Computed values

one Ne atom on free-standing monolayer 1H-MoS2 with O in place of one S of the upper face by r2SCAN+rVV10 (remark: r2SCAN+rVV10 missed its lab check on the few such cases measured; bonds of the sheet break open; new bonds form within the sheet) -> energy relative to the free gas (at the transition state for passing through) 8.43 eV
one Ar atom on free-standing monolayer h-BN with a triangular nine-atom hole (six B and three N) whose 9 rim atoms each carry one H by rev-vdW-DF2 on r2SCAN+rVV10 geometries (remark: r2SCAN+rVV10 missed its lab check on the few such cases measured; partly strain, at r2SCAN+rVV10's lattice constant) -> energy relative to the free gas (at the transition state for passing through) 0.079 eV, barrier to pass through the sheet from its physisorption well 0.197 eV
single HCl molecule on a pristine freestanding hexagonal SiO2 bilayer by r2SCAN+rVV10 (remark: r2SCAN+rVV10 missed its lab check on the few such cases measured) -> energy relative to the free gas (at the transition state for passing through) 1.36 eV, adsorption energy (in its physisorption well, negative if bound) -0.184 eV, energy relative to the free gas (in its well within the opening) -0.043 eV, barrier to pass through the sheet from its physisorption well 1.54 eV, barrier from its well within the opening to the highest point of its way through 1.40 eV
single Cl2 molecule on a suspended graphene membrane with one hydrogen-passivated pore (six atoms of one ring removed, 6 edge sites, one H per site) by HSE06-D3(BJ) on r2SCAN+rVV10 geometries (remark: r2SCAN+rVV10 missed its lab check on the few such cases measured; Cl comes free of the sheet; one such state, which may not be the lowest) -> energy relative to the free gas (dissociated) -0.42 eV
free-standing porous h-BN monolayer (one six-atom ring missing, 6 edge atoms capped with one H each) interacting with a single H2 molecule by HSE06-D3(BJ) on r2SCAN+rVV10 geometries (remark: r2SCAN+rVV10 missed its lab check on the few such cases measured; partly strain, at r2SCAN+rVV10's lattice constant) -> energy relative to the free gas (at the transition state for passing through) 0.66 eV, barrier to pass through the sheet from its physisorption well 0.71 eV
single Ne atom on freestanding 1L h-BN with one V_N defect, the relaxed defect's two sides differ, and one is called the upper by RPBE-D3(0) on r2SCAN+rVV10 geometries (remark: r2SCAN+rVV10 missed its lab check on the few such cases measured; partly strain, at r2SCAN+rVV10's lattice constant) -> energy relative to the free gas (at the transition state for passing through) 6.10 eV, barrier to pass through the sheet from its physisorption well on the upper side 6.14 eV
one Ar atom on free-standing graphene with a six-atom hole (one ring) by rev-vdW-DF2 on r2SCAN+rVV10 geometries (remark: r2SCAN+rVV10 missed its lab check on the few such cases measured; partly strain, at r2SCAN+rVV10's lattice constant) -> energy relative to the free gas (at the transition state for passing through) 0.47 eV, barrier to pass through the sheet from its physisorption well 0.57 eV
single Kr atom interacting with a perfect free-standing graphene monolayer by r2SCAN+rVV10 (remark: r2SCAN+rVV10 missed its lab check on the few such cases measured; bonds of the sheet break open) -> energy relative to the free gas (at the transition state for passing through) 19.45 eV, barrier to pass through the sheet from its physisorption well 19.57 eV
system of one He atom and a single unsupported 1H-MoS2 sheet without defects by HSE06-D3(BJ) on r2SCAN+rVV10 geometries (remark: r2SCAN+rVV10 missed its lab check on the few such cases measured; partly strain, at r2SCAN+rVV10's lattice constant) -> energy relative to the free gas (at the transition state for passing through) 5.29 eV, barrier to pass through the sheet from its physisorption well 5.31 eV
one He atom on free-standing graphene with a six-atom hole (one ring) whose 6 rim atoms each carry one H by r2SCAN+rVV10 (remark: r2SCAN+rVV10 missed its lab check on the few such cases measured) -> energy relative to the free gas (at the transition state for passing through) 0.41 eV, adsorption energy (in its physisorption well, negative if bound) -0.022 eV, barrier to pass through the sheet from its physisorption well 0.43 eV
one Kr atom on free-standing monolayer h-BN with a four-atom hole (one N and its three neighbours) whose 6 rim atoms are replaced by O by r2SCAN+rVV10 (remark: r2SCAN+rVV10 missed its lab check on the few such cases measured) -> energy relative to the free gas (at the transition state for passing through) 2.01 eV, adsorption energy (in its physisorption well, negative if bound) -0.155 eV, barrier to pass through the sheet from its physisorption well 2.16 eV
one He atom on free-standing monolayer h-BN with a ten-atom hole (two fused rings) whose 8 rim atoms each carry one H, the relaxed defect's two sides differ, and one is called the upper by RPBE-D3(0) on r2SCAN+rVV10 geometries (remark: r2SCAN+rVV10 missed its lab check on the few such cases measured; partly strain, at r2SCAN+rVV10's lattice constant; only a gas that has settled in a well meets a barrier) -> energy relative to the free gas (at the transition state for passing through) -0.035 eV